a-InGaZnO4 model prepared by cooling at 270 K/ps, O atom (bonded to 1 In and 2 Ga; to 1 In, 2 Ga and 1 Zn without the defect; 1.89 Å from the defect) at interstitial H (charge +1; as a hydroxyl; nearest metals In at 2.6 Å, In at 2.7 Å, In at 2.8 Å, Ga at 2.8 Å and Zn at 2.9 Å) by r²SCAN (remark: not checked against measurements; a learned potential made the glass; includes a lasting rearrangement of the glass; without the cell's charged background, about 0.2 eV higher per unit of positive charge; with the core hole its sign may differ) => initial-state O 1s binding-energy shift (relative to its element's mean in the defect-free film) 0.28 eV, initial-state O 1s binding-energy shift (relative to the same atom without the defect) -0.13 eV